First-principles data

Crystal, Case, Method, Result
"gas-phase exchange reaction of copper acetylacetonate, Cu(acac)2, with Al(C₂H₅)₃ yielding Cu(C₂H₅)(acac) and Al(C₂H₅)₂(acac)", acac: acetylacetonate, ωB97X-D3(BJ), "length of the reacting Cu–O bond in the first reactant 1.92 Å; MBO(Cu–O) for the reacting bond in the first reactant 1.16; Hirshfeld charge of Cu in the first reactant 0.65 e; Al–C bond length (reacting bond, second reactant) 1.96 Å; Al-C Mayer BO (reacting bond, reactant 2) 1.03; Hirshfeld charge on Al in the second reactant 0.57 e"
reactant complex of the gas-phase protolysis Cu(dmap)2 + HCOOH → Cu(HCOO)(dmap) + Hdmap, "doublet; Hdmap: 1-dimethylamino-2-propanol, dmap: 1-dimethylamino-2-propoxide", ωB97X-D3(BJ), Cu-O bond length (bond that breaks during the reaction) 1.91 Å; Mayer bond order of the Cu–O bond broken in the reaction 1.01; H-O bond length (bond that breaks during the reaction) 1.06 Å; Mayer bond order of the H–O bond broken in the reaction 0.77; distance between the Cu and O atoms that become bonded in the reaction 3.90 Å; Mayer bond order (MBO) of the Cu–O bond created during the reaction 0.00